## free-standing (101) slab of polar orthorhombic (Pca21) ZrO2 with 8 cation layers, unpassivated film, in-plane lattice biaxially strained by +1.5%, c is the polar axis
r2SCAN+rVV10 results
remark: not checked against measurements; it may have no barrier to the lower form; only metastable
polar displacement at the film center normalized to the bulk value (along the bulk polar direction): 72 %
size of the in-plane polar shift between the cation and anion sublattices in the middle of the film: 0.212 angstrom
cation off-centring towards the positive face, measured relative to the anions at the film centre: 0.073 angstrom